DFT results

Ra2Sc5In3O2 (I4/mmm) | r²SCAN | energy of formation: -1.35 eV/atom
VNiB3 (Pmma) | r²SCAN | energy of formation: -0.57 eV/atom
Co3BeGe2 (Amm2) | r²SCAN | energy of formation: 0.02 eV/atom
Ba6Y6RhPd24Zn8 (Pm-3m) | r²SCAN | energy of formation: -0.72 eV/atom